DFT results

With r2SCAN, we obtain for Al solute atom at the [001] symmetric tilt Σ5 (310) grain boundary in face-centred cubic Cu (solute on the Cu site 1.1 Å away from the interface plane, boundary area of 0.81 nm² per solute atom) (remark: this method missed its lab check) an E_seg relative to a substitutional site in bulk Cu (negative if bound) of 0.01 eV.